crystal; symmetry; method; ΔE_mix vs. R3m In2PSb and R3m Ga2PSb [meV atom⁻¹]
monoclinic In5Ga3P4Sb4; Pm, #6; PBEsol; 8.279